Computed values

- RbNa2Sc3Se6 [Cm, #8]: r2SCAN meta-GGA lowest optical phonon at the zone centre (negative if imaginary) 79.61 cm⁻¹, mean electronic relative permittivity 6.031, long-wavelength refractive index (mean over directions) 2.456
- Y4ZnAl [P4/mmm]: PET-OMat-S (machine-learned potential) formation energy -0.26 eV per atom
- AuInSn [P4/nmm, #129]: AM05 density of states within about 0.2 eV of the Fermi level 0.370 states/eV per atom
- Li2BeSiTe4 [I-4, #82]: PET-OMat-S (machine-learned potential) (remark: without LO-TO splitting) highest zone-center phonon frequency 439 cm⁻¹
- dolomite-type BaB2SnO6: DSH calculated band gap 7.83 eV
- La2AlCd [P4/mmm, #123]: GGA-PBEsol lowest optical phonon at the zone centre (negative if imaginary) 78.26 cm⁻¹
- AlBN2 [P-4m2, #115], +2.25% shear strain between [100] and [001]: GGA-PBEsol energy relative to the unstrained cell 2.701 meV/atom, shear stress 4.766 GPa
- Rb2Li2SnO4 [C2/m, #12]: RPA@r²SCAN formation energy -1.90 eV per atom
- BaTiN2 [P4/nmm, #129]: PBEsol+SOC (remark: doubtful) hole mass (harmonic mean over directions) 0.873 m_e
- GaO [Immm]: r2SCAN meta-GGA (remark: without LO-TO splitting) highest zone-center phonon frequency 590 cm⁻¹
- RbMgTlF4 [I4mm], -1.2% biaxial strain in the (001) plane: PET-OMat-S (machine-learned potential) volume 17.0 Å³ per atom
- MgHg2Zn2Se5 [I-4m2, #119]: rVV10 (remark: doubtful: the gap is so narrow that the bands may be crossed or inverted) calculated smallest direct gap 0.110 eV